Q: What does r²SCAN with HSE06 band edges give for a Fe interstitial defect in alpha-aluminium fluoride in No. 167 (in the growth limit that most favours this defect)?
A: The formation energy with the Fermi level at midgap is 2.85 eV.

Q: What does r²SCAN give for a Sr2LaCu2GaO7(100) slab in No. 46 (outermost layer a half-occupied layer of La, subsurface 2 O) (remark: The ionisation energy lies outside the usual range, so it may be wrong)?
A: The La surface-atom displacement along the outward normal, referenced to the slab center is -0.39 Å.

Task: estimate the HSE06 result for Ga on Si's site next to interstitial F in 4H-SiC in P63mc.
Answer: metastable ε(0/-) − E_v 1.90 eV, metastable E_c − ε(0/-) 1.24 eV, metastable ε(-/2-) − E_v 0.84 eV and metastable E_c − ε(-/2-) 2.30 eV

Task: estimate the r²SCAN with HSE06 band edges result for the Zr vacancy in calcium hafnium zirconium oxide Ca2HfZrO6 in No. 14.
Answer: zero-phonon line for electron capture in charge state 0 3.74 eV and Franck-Condon shift d_FC for capture of an electron by a center of charge 0 3.33 eV